- Hf2TiTe6 [P-31m, trigonal]: HSE06+D3(BJ) (remark: doubtful: it includes the strain energy of another functional's geometry) ΔE_mix vs. P-3m1 TiTe2 and P-3m1 HfTe2 12.29 meV per atom